First-principles data

Formula & Symmetry & Functional & Result \\
\hline
monoclinic Ag₂Zn₂Ga & No. 15 & DFT (r2SCAN) & (ρλ)_max (worst transport axis) 12.0 ×10⁻¹⁶ Ω m² \\
Mo9Ni7P6 & P-1 & DFT (r2SCAN) & (ρλ)_max (worst transport axis) 28.8 ×10⁻¹⁶ Ω m² \\
TiMo2Si6 & C222 & DFT (r2SCAN) & (ρλ)_max (worst transport axis) 37.8 ×10⁻¹⁶ Ω m² \\
orthorhombic Sr₃In₂GeSi & No. 44 & DFT (r2SCAN) & (ρλ)_max (worst transport axis) 352 ×10⁻¹⁶ Ω m² \\
CaCu4As3 & P4/mmm & DFT (r2SCAN) & (ρλ)_max (worst transport axis) 21.8 ×10⁻¹⁶ Ω m² \\
monoclinic Sn₃TeSe₃ & No. 11 & r2SCAN+rVV10 & (ρλ)_max (worst transport axis) 53.1 ×10⁻¹⁶ Ω m² \\
monoclinic LaGaC & No. 12 & DFT (r2SCAN) & (ρλ)_max (worst transport axis) 51.3 ×10⁻¹⁶ Ω m² \\
monoclinic La₆CO₂N₂ & No. 12 & DFT (r2SCAN) & (ρλ)_max (worst transport axis) 25.3 ×10⁻¹⁶ Ω m²; spin polarization of the current -3 % \\
tetragonal Cr₂Ni₉Ga & No. 123 & DFT (r2SCAN) & (ρλ)_max (worst transport axis) 22.6 ×10⁻¹⁶ Ω m²; spin polarization of the current 24 % \\
BiCu6S6 & Cm & DFT (r2SCAN) & (ρλ)_max (worst transport axis) 64.9 ×10⁻¹⁶ Ω m² \\
orthorhombic YRh₂Zn₁₀ & No. 69 & DFT (r2SCAN) & (ρλ)_max (worst transport axis) 13.3 ×10⁻¹⁶ Ω m² \\
tetragonal La₂ZnSb₄ & No. 115 & r2SCAN+rVV10 & (ρλ)_max (worst transport axis) 65.8 ×10⁻¹⁶ Ω m² \\